{"compound": "underdense amorphous InGaZnO₄ of density 5.24 g/cm³", "system": "O atom (bonded to 2 In, 1 Ga and 1 Zn; 3.44 Å from the defect) at interstitial H (charge -1; as a hydroxyl; nearest metals Ga at 2.3 Å, Zn at 2.6 Å, Ga at 2.7 Å, Ga at 3.0 Å and In at 3.6 Å)", "method": "HSE06 on r2SCAN geometries", "remark": "such values missed their lab check; a learned potential made the glass; metals trap two of the electrons, and in HSE06 such forms are almost never as stable as charge +1", "quadrupole coupling C_Q of ¹⁷O [MHz]": -2.81}